Pt2CoZr, slab cut parallel to the (100) plane, approximately 8 Å in thickness, {110}-oriented in the parent tetragonal frame, iridium in place of the outermost cobalt
functional: DFT (PBEsol)
mean distance to the closest neighbouring atom: 2.660 Å
separation of the outermost nuclei along the surface normal: 5.937 Å
minimum distance d_min from a substitution site to any atom in the rest of the slab: 2.724 Å

tetra-auricupride (CuAu), (101) slab, film 6.6 angstroms in thickness
functional: DFT (r2SCAN)
mean distance to the closest neighbouring atom: 2.662 Å
height difference between the highest and lowest nuclei in the film: 4.496 Å
minimum distance between any two atoms: 2.652 Å

HgCd2Te3 (No. 31), (100) slab, film 9.2 angstroms in thickness
functional: hybrid DFT (HSE06)
mean distance to the closest neighbouring atom: 2.782 Å
height difference between the highest and lowest nuclei in the film: 7.472 Å
minimum distance between any two atoms: 2.768 Å

SrMgGe (Pnma), (100) surface, 11.6 Å film
functional: DFT (r2SCAN)
mean distance to the closest neighbouring atom: 2.879 Å
height difference between the highest and lowest nuclei in the film: 10.82 Å
minimum distance between any two atoms: 2.594 Å

B4CO4, slab cut parallel to the (110) plane, about 12 Å thick, orientation given in the ordered crystal's axes, with selenium in place of the outermost oxygen
functional: DFT (PBEsol)
mean distance to the closest neighbouring atom: 1.525 Å
separation of the outermost nuclei along the surface normal: 12.70 Å
minimum distance d_min from a substitution site to any atom in the rest of the slab: 1.939 Å

MoW4Ta (No. 164), (10-10) slab, film 11.7 angstroms in thickness
functional: DFT (r2SCAN)
mean distance to the closest neighbouring atom: 2.646 Å
height difference between the highest and lowest nuclei in the film: 10.11 Å
minimum distance between any two atoms: 2.522 Å

ZnPdIrCa2 (No. 44), (100) slab, film 8.3 angstroms in thickness
functional: DFT (r2SCAN)
mean distance to the closest neighbouring atom: 2.625 Å
height difference between the highest and lowest nuclei in the film: 6.332 Å
minimum distance between any two atoms: 2.428 Å

TlK2Br3 (No. 71), (100) slab, film 9.3 angstroms in thickness
functional: hybrid DFT (HSE06)
mean distance to the closest neighbouring atom: 3.182 Å
height difference between the highest and lowest nuclei in the film: 7.083 Å
minimum distance between any two atoms: 3.159 Å

V4SbSe8 (No. 216), (001) slab, film 10.2 angstroms in thickness
functional: DFT (r2SCAN)
mean distance to the closest neighbouring atom: 2.485 Å
height difference between the highest and lowest nuclei in the film: 8.542 Å
minimum distance between any two atoms: 2.343 Å

InAu3Sn3 (R-3), (0001) surface, 11.9 Å film
functional: DFT (r2SCAN)
mean distance to the closest neighbouring atom: 2.782 Å
height difference between the highest and lowest nuclei in the film: 9.856 Å
minimum distance between any two atoms: 2.757 Å

IrAsTe (No. 14), (001) slab, film 12.4 angstroms in thickness
functional: DFT (r2SCAN)
mean distance to the closest neighbouring atom: 2.478 Å
height difference between the highest and lowest nuclei in the film: 10.55 Å
minimum distance between any two atoms: 2.361 Å

WV3 (No. 63), (001) slab, film 6.4 angstroms in thickness
functional: DFT (r2SCAN)
mean distance to the closest neighbouring atom: 2.574 Å
height difference between the highest and lowest nuclei in the film: 4.243 Å
minimum distance between any two atoms: 2.557 Å

AgPt3 (No. 166), (11-20) slab, film 5.5 angstroms in thickness
functional: DFT (r2SCAN)
mean distance to the closest neighbouring atom: 2.653 Å
height difference between the highest and lowest nuclei in the film: 4.340 Å
minimum distance between any two atoms: 2.529 Å

Ag2SrTe2 (No. 164), (10-11) slab, film 3.5 angstroms in thickness
functional: hybrid DFT (HSE06)
mean distance to the closest neighbouring atom: 2.857 Å
height difference between the highest and lowest nuclei in the film: 0.680 Å
minimum distance between any two atoms: 2.760 Å

Sn2HfS3Se3 (No. 146), isolated sheet, layer number N = 1
functional: HSE06+D3
mean distance to the closest neighbouring atom: 2.578 Å
separation of the outermost nuclei along the surface normal: 2.993 Å
a: 6.461 Å

PbSnO3 (C2/m), (100) surface, 12.5 Å film
functional: DFT (r2SCAN)
mean distance to the closest neighbouring atom: 2.107 Å
height difference between the highest and lowest nuclei in the film: 10.84 Å
minimum distance between any two atoms: 2.000 Å